Pt5PdCo2Ni4 in Imm2 / PET-OMat-S (machine-learned potential) / VRH shear modulus G: 89.21 GPa / Young's modulus E in the Hill approximation: 232.0 GPa / highest zone-center phonon frequency of the computed cell: 234.2 1/cm / Poisson's ratio (Voigt–Reuss–Hill average): 0.300 / isotropic aggregate VP: 4.580 km/s / polycrystalline transverse sound velocity: 2.448 km/s
In₃PAs₂ in Imm2 / SevenNet-0 (machine-learned potential) / VRH shear modulus G: 19.56 GPa / Young's modulus E in the Hill approximation: 51.45 GPa / Poisson's ratio (Voigt–Reuss–Hill average): 0.315 / Vickers hardness predicted by an empirical model: 2.954 GPa / isotropic aggregate VP: 3.757 km/s / polycrystalline transverse sound velocity: 1.953 km/s
Ga2AlAsTe3 in Cm / PET-OMat-S (machine-learned potential) / VRH shear modulus G: 21.16 GPa / Young's modulus E in the Hill approximation: 52.34 GPa / Poisson's ratio (Voigt–Reuss–Hill average): 0.237 / isotropic aggregate VP: 3.514 km/s / polycrystalline transverse sound velocity: 2.064 km/s / elastic Debye temperature θD: 219.7 K
In3Ga3NP4As in P1 / PET-OMAD-S (machine-learned potential) / VRH shear modulus G: 38.11 GPa / Young's modulus E in the Hill approximation: 97.92 GPa / highest zone-center phonon frequency of the computed cell: 526.5 1/cm / ΔE_mix vs. R3 In₆NP₄As and R3 Ga₆NP₄As: -8.968 meV atom⁻¹ / Poisson's ratio (Voigt–Reuss–Hill average): 0.285 / Vickers hardness predicted by an empirical model: 5.754 GPa
TiTaCu in P4/nmm / EAM (force field) / VRH shear modulus G: 39.95 GPa / Young's modulus E in the Hill approximation: 106.5 GPa / stiffness matrix element C11: 119.6 GPa / stiffness matrix element C12: 93.71 GPa / stiffness matrix element C13: 97.28 GPa / stiffness matrix element C33: 152.5 GPa
ZrNi₆Si₄ in P-6m2 / HSE06 hybrid DFT / VRH shear modulus G: 90.91 GPa / Young's modulus E in the Hill approximation: 237.4 GPa / stiffness matrix element C11: 306.4 GPa / stiffness matrix element C12: 156.5 GPa / stiffness matrix element C13: 144.8 GPa / stiffness matrix element C33: 330.3 GPa
Cd₄HgSeTe₄ in Cm / DFT (PBEsol) / VRH shear modulus G: 14.34 GPa / Young's modulus E in the Hill approximation: 38.72 GPa / Poisson's ratio (Voigt–Reuss–Hill average): 0.350 / isotropic aggregate VP: 3.155 km/s / polycrystalline transverse sound velocity: 1.514 km/s
ScMn₂Ga₄ in I4/mmm / MACE-MPA-0 (machine-learned potential) / VRH shear modulus G: 56.23 GPa / Young's modulus E in the Hill approximation: 136.6 GPa / stiffness matrix element C11: 162.8 GPa / stiffness matrix element C12: 77.14 GPa / stiffness matrix element C13: 22.96 GPa / stiffness matrix element C33: 155.1 GPa
Au₂GaSn₂ in Cmc2₁ / PET-OMat-S (machine-learned potential) / VRH shear modulus G: 9.63 GPa / Young's modulus E in the Hill approximation: 27.29 GPa / Poisson's ratio (Voigt–Reuss–Hill average): 0.417 / isotropic aggregate VP: 2.692 km/s / polycrystalline transverse sound velocity: 1.015 km/s / elastic Debye temperature θD: 117.4 K
Pb₂CdSTe₂ in P-3m1 / PET-MAD-S 1.6 (machine-learned potential) / VRH shear modulus G: 18.94 GPa / Young's modulus E in the Hill approximation: 50.20 GPa / stiffness matrix element C11: 71.78 GPa / stiffness matrix element C12: 37.93 GPa / stiffness matrix element C13: 36.16 GPa / stiffness matrix element C33: 67.38 GPa
La₂Sb₄O₈BrCl in I4/mmm / SevenNet-0+D3(BJ) (machine-learned potential) / VRH shear modulus G: 27.55 GPa / Young's modulus E in the Hill approximation: 72.57 GPa / highest zone-center phonon frequency of the computed cell: 528.1 1/cm / ΔE_mix vs. P4/mmm LaSb₂O₄Cl and P4/mmm LaSb₂O₄Br: 1.563 meV atom⁻¹ / Poisson's ratio (Voigt–Reuss–Hill average): 0.317 / isotropic aggregate VP: 4.056 km/s
WPd5Cu4 in P4/mmm / PET-MAD-S 1.6 (machine-learned potential) / VRH shear modulus G: 63.46 GPa / Young's modulus E in the Hill approximation: 168.7 GPa / stiffness matrix element C11: 257.8 GPa / stiffness matrix element C12: 89.62 GPa / stiffness matrix element C13: 149.8 GPa / stiffness matrix element C33: 188.1 GPa
Ta₄TiV₃Fe₄ in P2/m / PET-OMat-S (machine-learned potential) / VRH shear modulus G: 71.73 GPa / Young's modulus E in the Hill approximation: 191.3 GPa / highest zone-center phonon frequency of the computed cell: 388.9 1/cm / ΔE_mix vs. Imma TaVFe and Imma TaTiFe: 6.130 meV atom⁻¹ / Poisson's ratio (Voigt–Reuss–Hill average): 0.333 / isotropic aggregate VP: 5.061 km/s
BaAl2Ti2O8 in P-3 / rigid-ion Morse (force field) / VRH shear modulus G: 30.72 GPa / Young's modulus E in the Hill approximation: 79.76 GPa / stiffness matrix element C11: 126.4 GPa / stiffness matrix element C12: 56.90 GPa / stiffness matrix element C13: 35.77 GPa / stiffness matrix element C33: 95.01 GPa
Ta₄FeCo in I422 / SevenNet-0 (machine-learned potential) / VRH shear modulus G: 44.52 GPa / Young's modulus E in the Hill approximation: 125.4 GPa / stiffness matrix element C11: 275.7 GPa / stiffness matrix element C12: 207.5 GPa / stiffness matrix element C13: 194.7 GPa / stiffness matrix element C33: 311.7 GPa
KRb₄AuO₂Te in P4/mmm / MACE-MPA-0 (machine-learned potential) / VRH shear modulus G: 10.76 GPa / Young's modulus E in the Hill approximation: 27.84 GPa / stiffness matrix element C11: 39.72 GPa / stiffness matrix element C12: 8.94 GPa / stiffness matrix element C13: 13.65 GPa / stiffness matrix element C33: 54.46 GPa
LaAlB₂O₆ in R-3 / DFT (PBEsol) / VRH shear modulus G: 58.15 GPa / Young's modulus E in the Hill approximation: 155.6 GPa / stiffness matrix element C11: 331.1 GPa / stiffness matrix element C12: 125.0 GPa
Ca₆AuSb₂ in P-62m / PET-OMat-S (machine-learned potential) / VRH shear modulus G: 21.38 GPa / Young's modulus E in the Hill approximation: 53.48 GPa / stiffness matrix element C11: 63.53 GPa / stiffness matrix element C12: 23.63 GPa / stiffness matrix element C13: 22.16 GPa / stiffness matrix element C33: 59.44 GPa
Cd3Zn3S4Se2 in Cm / Stillinger-Weber (force field) / VRH shear modulus G: 35.44 GPa / Young's modulus E in the Hill approximation: 90.80 GPa / Poisson's ratio (Voigt–Reuss–Hill average): 0.281 / isotropic aggregate VP: 4.882 km/s / polycrystalline transverse sound velocity: 2.695 km/s / elastic Debye temperature θD: 313.3 K
Al₂B₂PSbAs₂ in P1 / PET-MAD-S 1.6 (machine-learned potential) / VRH shear modulus G: 53.59 GPa / Young's modulus E in the Hill approximation: 131.8 GPa / highest zone-center phonon frequency of the computed cell: 614.9 1/cm / ΔE_mix vs. Cm Al₂B₂PAs₃ and Cm Al₂B₂PSb₃: 53.08 meV atom⁻¹ / Poisson's ratio (Voigt–Reuss–Hill average): 0.229 / Vickers hardness predicted by an empirical model: 8.093 GPa
Sr₆ZrO₈ in Fm-3m / DFT (PBEsol) / VRH shear modulus G: 58.52 GPa / Young's modulus E in the Hill approximation: 145.1 GPa / stiffness matrix element C11: 176.7 GPa / stiffness matrix element C12: 51.11 GPa
AgSbH4F2 in I4/mmm / SevenNet-0 (machine-learned potential) / VRH shear modulus G: 12.28 GPa / Young's modulus E in the Hill approximation: 30.88 GPa / highest zone-center phonon frequency of the computed cell: 2027 1/cm / Poisson's ratio (Voigt–Reuss–Hill average): 0.258
MgLa₆Sn in P4/mmm / PET-OMat-S (machine-learned potential) / VRH shear modulus G: 15.29 GPa / Young's modulus E in the Hill approximation: 39.61 GPa / stiffness matrix element C11: 46.27 GPa / stiffness matrix element C12: 27.68 GPa / stiffness matrix element C13: 25.30 GPa / stiffness matrix element C33: 42.15 GPa
Al₂InGaP₃Sb in Amm2 / GFN1-xTB (tight binding) / VRH shear modulus G: 26.73 GPa / Young's modulus E in the Hill approximation: 71.37 GPa / highest zone-center phonon frequency of the computed cell: 402.3 1/cm / Poisson's ratio (Voigt–Reuss–Hill average): 0.335 / Vickers hardness predicted by an empirical model: 4.036 GPa / isotropic aggregate VP: 5.183 km/s